{"formula": "reaction Ti(CH3CH(CH2)CH3)F3* + H* → TiF3* + CH3CH(CH3)CH3* on Al-terminated γ-TiAl(110)", "xc": "r2SCAN+rVV10//rev-vdW-DF2", "remark": "this method puts whole depositions too far uphill; the energy of spin polarization is rev-vdW-DF2's; the slab's lower magnetic state isn't used", "energy change of the surface reaction, each species adsorbed on its own [eV]": 0.63}